First-principles data

DSH gives MgS (P42/mnm) (+1% biaxial strain in the (110) plane) a calculated minimum direct band gap of 5.405 eV.
PBEsol predicts that Ca2AlAsO6 (Fm-3m, #225) (remark: without LO-TO splitting) has a top zone-centre optical mode of 866 cm^-1.
r2SCAN gives PbB2Se4 (I422, #97) a lowest zone-centre optic mode frequency (negative when imaginary) of 19.95 cm^-1, a κl,avg (300 K) of 2.392 W/m·K, a κ_lat ⊥ c at 300 K of 0.722 W/m·K, a c-axis lattice thermal conductivity at 300 K of 5.730 W/m·K and an isotopically pure lattice thermal conductivity κ_pure at 300 K, averaged over x, y and z of 2.578 W/m·K.
HSE06 gives Al7N2P5 (R3m) a calculated minimum direct band gap of 1.027 eV and a hole effective mass (harmonic mean over directions) of 0.458 m_0.
PBEsol+D3(BJ) gives Ag3InGa2O6 (C2/m, #12) an electron band mass of 0.30 m_0.
SevenNet-0 (machine-learned potential) predicts that TiFeO3 (Amm2) has a lowest zone-centre optic mode frequency (negative when imaginary) of 40.45 cm^-1.
r2SCAN gives Rb2PdH4 (P4_2/mnm, #136) a static k value of 5.5.
r2SCAN gives La4S2TeSeH4 (C2/m, #12) (+1.6% equibiaxial strain in (001)) a V/N of 20.2 A^3/atom.